Q: What does HSE06 give for monoclinic TaCu$_2$LiSe$_3$S (space group Cm)?
A: The E$_{mix}$ (ref. LiCu$_2$TaSe$_4$ and LiCu$_2$TaS$_4$, both P$\bar{4}$2m) is -2.229 meV/atom.